Calculated properties

## m-hafnium(IV) oxide, interstitial C (Cᵢ), net magnetization 0 μB (q = +4), 1 μB (q = +3), metastable geometry for q = +4
HISS results
remark: one charge is never the lowest (negative U); the host also self-traps holes; such values missed their lab check
photon energy of vertical emission on hole capture at charge +3, if radiative: 0.59 eV
vertical photoionisation energy for hole release from charge state +4: 5.20 eV

## β-trisilicon tetranitride, Ge replacing N (Ge_N), nitrogen site having 3 silicon neighbours, mean distance 1.73 Å, excess of spin-up over spin-down worth 1 μB at charge 0 and 0 μB at charge -1, charge -1 relaxed to a metastable form
DD-r2SCAN results
remark: one charge is never the lowest (negative U); such values missed their lab check
vertical transition energy for radiative electron capture, initial charge state 0: 1.37 eV
E_abs for electron photoemission to the conduction band from q = -1 (vertical): 2.86 eV
photon energy of vertical emission on hole capture at charge -1, if radiative: 4.10 eV
vertical photoionisation energy for hole release from charge state 0: 5.58 eV